Task: estimate the r2SCAN result for barium chromium neptunium oxide (Ba3CrNp2O9) in P-3m1, No. 164.
Answer: atomic volume 15.2 Å^3/atom